Calculated properties

r²SCAN gives V7Ni6 in R-3m a maximum spin moment within an atomic sphere of 1.50 μB.

r²SCAN+rVV10 gives monoclinic Rb2Hg2UI6 in C2/m, #12 a maximum spin moment within an atomic sphere of 2.11 μB.

r²SCAN+rVV10 predicts that monoclinic K2LiUTe4 in P2/m, #10 has a maximum spin moment within an atomic sphere of 1.71 μB.

r²SCAN gives La2Fe2Si2C in C2/m a maximum spin moment within an atomic sphere of 1.68 μB.

r²SCAN gives hexagonal YMn6AlGe5 in P-6m2, #187 a maximum spin moment within an atomic sphere of 3.19 μB and an energy of the most stable non-altermagnetic spin configuration with respect to the most stable altermagnetic one of -57 meV per magnetic atom.

r²SCAN+rVV10 gives monoclinic Cs2US2F2 in C2/m, #12 a maximum spin moment within an atomic sphere of 1.63 μB.

r²SCAN predicts that tetragonal Y3Sn2 in P4/mbm, #127 has a maximum spin moment within an atomic sphere of 0.08 μB.

r²SCAN+U+rVV10 predicts that MoOSeCl7 in P-1 has a maximum spin moment within an atomic sphere of 0.39 μB.

r²SCAN gives hexagonal vanadium monosulfide in P6_3/mmc, #194 a maximum spin moment within an atomic sphere of 2.22 μB and an energy of the most stable non-altermagnetic spin configuration with respect to the most stable altermagnetic one of -163 meV per magnetic atom.

r²SCAN gives hexagonal TaCrAlC in P6_3mc, #186 a maximum spin moment within an atomic sphere of 1.80 μB and an energy of the most stable non-altermagnetic spin configuration with respect to the most stable altermagnetic one of -14 meV per magnetic atom.

r²SCAN gives hexagonal Co6CuP4 in P-6m2, #187 a maximum spin moment within an atomic sphere of 0.57 μB.

r²SCAN+U gives triclinic CuCoP2O7 in P1, #1 a maximum spin moment within an atomic sphere of 2.57 μB.